compound; symmetry; system; functional; result
Ru2Ni; P63/mmc; -; LDA (VWN); density of electronic states g(E) within roughly 0.2 eV on either side of the Fermi level 1.119 states/eV per atom
NbWTe4; P-6m2; -; r²SCAN; density of electronic states g(E) within roughly 0.2 eV on either side of the Fermi level 0.522 states/eV per atom
Ga2PSb; P3m1; on the lattice of In2PSb; LDA; density of electronic states g(E) within roughly 0.2 eV on either side of the Fermi level 0.114 states/eV per atom
TaWS4; -; sheet, +1.5% biaxial strain in its plane; GGA-PBEsol; "density of electronic states g(E) within roughly 0.2 eV on either side of the Fermi level 0.384 states/eV per atom; strain energy 7.242 meV/atom; mean normal membrane stress (tension positive) 2.457 N/m"
RuFe6; C2/m; +3% [010] uniaxial strain; GGA-PBEsol; "density of electronic states g(E) within roughly 0.2 eV on either side of the Fermi level 0.978 states/eV per atom; spin polarization ratio near the Fermi energy 26.82 %; largest local spin magnetic moment μ_spin 2.341 μB; strain energy 7.610 meV/atom; uniaxial stress (tension positive) 7.210 GPa"
Pb2SnNbO6; P4/mmm; pressure: 5 GPa; r²SCAN; density of electronic states g(E) within roughly 0.2 eV on either side of the Fermi level 0.404 states/eV per atom
TiNb2MoN4; P-3m1; -1.5% biaxial strain in the (0001) plane; rev-vdW-DF2; density of electronic states g(E) within roughly 0.2 eV on either side of the Fermi level 0.365 states/eV per atom
NbSi4C5; Imm2; -; r²SCAN; density of electronic states g(E) within roughly 0.2 eV on either side of the Fermi level 0.210 states/eV per atom